Calculated properties

When InGa4PAs4 [R3m] (biaxial ε∥ = +0.75%, (0001) plane) is calculated with PBEsol+D3 (remark: doubtful: the gap is so narrow that the bands may be crossed or inverted), the calculated energy gap is 0.1 eV.
When SrZn2GaSi [I4mm] is calculated with MS0, the E_f is -0.3 eV per atom.
We ran DFT-PBEsol on Cd6PtAg [Amm2] (remark: doubtful: it relaxed to a cell whose proportions differ from the given one's by over 8%) and found that its bulk modulus is 88 GPa.
We ran DFT-PBEsol on SnNb2O6 [C2/c] (under biaxial strain of -4.5% in the (001) plane, other dimensions fixed) (remark: without LO-TO splitting) and found that its highest-frequency Γ mode without LO–TO splitting is 925 cm⁻¹.